## 4H-SiC, B-on-C substitution adjacent to a P-on-Si substitution, charge-state-specific ground-state geometry
DD-r2SCAN results
remark: not checked against measurements
defect relaxation volume for q = 0: 2.4 Å3
slope of the defect formation energy versus biaxial strain in the (001) plane (tensile positive) for charge state 0: -62 meV/%
∂E_form/∂ε for [100] uniaxial loading with free lateral relaxation, tensile strain positive, charge 0: -25 meV/%

## a-InGaZnO (In:Ga:Zn = 2:1:1), O atom (bonded to 1 In and 2 Zn; 3.44 Å from the defect) at an O vacancy holding one H (charge -1; as H on metal; the missing O was bonded to 1 Ga and 2 Zn; nearest metals Zn at 1.6 Å, Ga at 1.6 Å, Zn at 2.2 Å, Zn at 2.6 Å and In at 3.3 Å)
r²SCAN results
remark: not checked against measurements; a learned potential made the glass; the structure isn't a minimum in HSE06; it may ionize in a larger cell; metals trap two of the electrons, and in HSE06 such forms are almost never as stable as charge +1; without the cell's charged background, about 0.2 eV higher per unit of positive charge; with the core hole its sign may differ
initial-state O 1s core-level shift (CLS) from the mean O binding energy in the defect-free film: -0.61 eV
change in the atom's initial-state O 1s binding energy on introducing the defect: 0.19 eV

## reaction Ta(N(CH3)2)2* → Ta(CH3NCH2)(N(CH3)2)* + H* on Si-terminated TaSi2(10-12)
harmonic transition-state theory on optB88-vdW//rev-vdW-DF2 results
remark: the same calculation in rev-vdW-DF2 missed its lab check on barriers; the barrier may be too low, as DFT didn't follow the whole path
lg(k_fwd/s⁻¹) at 200 °C: 0.2
lg(k_fwd/s⁻¹) at 300 °C: 2.4
lg(k_fwd/s⁻¹) at 400 °C: 3.9
log10 of the backward rate constant in site⁻¹ s⁻¹ at 300 °C and unit coverages: 2.7

## dissociation of adsorbed SiH3SiH into adsorbed SiH3 and SiH on the Si-terminated Mo3Si(110) surface
r2SCAN+rVV10//rev-vdW-DF2 results
remark: the same calculation in rev-vdW-DF2 missed its lab check; an adsorbate has partly split
activation barrier relative to the adsorbed reactant: 0.54 eV

## Ag_Ti substitutional defect at the (011) twin boundary in C54-type TiSi2, substituting on the most open Ti site, one solute atom per 1.13 nm², with a the shortest axis and c the longest
r²SCAN results
remark: not checked against measurements
energy of the segregated solute minus that of the solute on a substitutional site in bulk TiSi2: -0.53 eV

## bulk In2O3 crystal (Ia-3), etch reaction 1/2 In2O3(s) + 3 Hdmae(g) → In(dmae)3(g) + 1.5 H2O(g) (dmae = 2-dimethylaminoethoxide)
r2SCAN+rVV10 results
ΔE_overall per atom removed: 0.86 eV

## a-Al2O3 with a surface OH coverage of 7.2 per nm², reaction O-H* + MoO2Cl2 → O-MoO2Cl* + HCl at a full inhibitor layer of (dimethylamino)trimethylsilane (bound by SiMe3(NMe2) + H* → SiC3H9* + C2H7N; 2.7 per nm²), simulation cell cross-section 1.11 nm²
HSE06-D3(BJ)//r2SCAN+rVV10 results
remark: not checked against measurements; one patch of a glass that a learned potential made; the slab has a lower form
apparent barrier (transition state vs. separated reactants): 0.17 eV
transition-state energy relative to the adsorbed state: 1.02 eV
ΔE, separated reactants → adsorbed products: 0.08 eV
net reaction energy with reactants and products at infinite separation: -0.04 eV

## ZrO2:Ce in the polar orthorhombic phase at 12.5% cation substitution, the dopants filling adjacent (010) cation planes in turn, Zr28Ce4O64 supercell, zero stress
DFT-LDA results
remark: not checked against measurements
K_VRH: 227 GPa
polycrystalline shear modulus in the Hill approximation: 99 GPa

## C2H4 adsorbed on dried amorphous SiO2, with strained, exposed Si and 1.4 free OH per nm², coverage 0.69 per nm², intact
rev-vdW-DF2//r2SCAN+rVV10 results
remark: the same calculation in r2SCAN+rVV10 missed its lab check; one small patch, and a learned potential made the glass; the surface is metastable, as it has a lower form; at best metastable, as a reacted form is lower in r2SCAN+rVV10
binding energy to the surface (negative if bound): -0.38 eV

## one nitrogen atom introduced into the amorphous TaN structure, zero-point energy omitted, average of the model structures
PBEsol on rescaled r2SCAN geometries results
remark: not checked against measurements; the glass itself settled at a site, which makes this unsure; a most stable site has a host atom moved to another place, and a lower one may have been missed; exchange with the host's own atoms wasn't searched, and may be easier; for H in metallic glasses such barriers are mostly above the measured ones; a learned potential made the glass
diffusion activation energy: 3.24 eV

## gaseous CrF3⁻, quintet, anion of: chromium trifluoride
ωB97X-D3(BJ) results
Hirshfeld charge on Cr: 0.41 e
Hirshfeld q_min(F): -0.47 e
most positive Hirshfeld charge on a single F atom: -0.46 e
Hirshfeld spin population ρ_spin(Cr): 3.79
Hirshfeld spin population on each F atom: 0.07

## Pca2_1 Hf0.5Zr0.5O2 (101) slab in vacuum (8 cation layers), polar c axis, layer-by-layer Hf/Zr ordering, no adsorbates
one-shot HSE06 on r2SCAN+rVV10 orbitals and geometries results
remark: not checked against measurements; includes the effect of the field from its faces' net charge
surface excess energy per unit area relative to the parent crystal, averaged over both sides: 1.803 J/m^2
ΔE vs. bulk monoclinic (P21/c): 583.9 meV per cation